Calculated properties

According to r²SCAN, an In atom (with a share of the trapped electrons; neighbours O at 2.14, 2.22, 2.23 and 2.31 Å; nearest metal Ga at 2.74 Å; 2.18 Å from the defect) at an O vacancy (charge 0; the missing O was bonded to 1 In and 2 Ga; nearest metals Ga at 1.6 Å, Ga at 2.1 Å, In at 2.2 Å, Ga at 3.0 Å and Ga at 3.3 Å) in a-In-Ga-O (cation ratio In:Ga = 1:5) (remark: a learned potential made the glass) has a Δns in the atomic sphere relative to the same atom without the defect of 0.12.